Computed values

Compound	System	Method	Remark	NQCC C_Q for ¹⁷O [MHz]
low-density a-InGaZnO4 model with ρ = 5.24 g·cm⁻³	O atom (bonded to 1 In, 1 Ga and 1 Zn; 3.12 Å from the defect) at an O vacancy holding one H (charge -1; as H on metal; the missing O was bonded to 1 In and 2 Zn; nearest metals In at 1.7 Å, Zn at 1.8 Å, Zn at 1.9 Å, Zn at 2.5 Å and Zn at 3.2 Å)	LAK on r2SCAN geometries	such values missed their lab check; a learned potential made the glass; metals trap two of the electrons, and in HSE06 such forms are almost never as stable as charge +1	4.37
amorphous phase of In-Ga-Zn-O with 2:1:1 cation stoichiometry	O atom (bonded to 1 In, 1 Ga and 1 Zn; 3.82 Å from the defect) at interstitial H (charge -1; as a hydroxyl; nearest metals In at 2.6 Å, In at 2.6 Å, Ga at 2.6 Å, In at 3.0 Å and In at 3.1 Å)	HSE06 on r2SCAN geometries	such values missed their lab check; a learned potential made the glass; it may ionize in a larger cell; metals trap two of the electrons, and in HSE06 such forms are almost never as stable as charge +1; includes a lasting rearrangement of the glass	5.67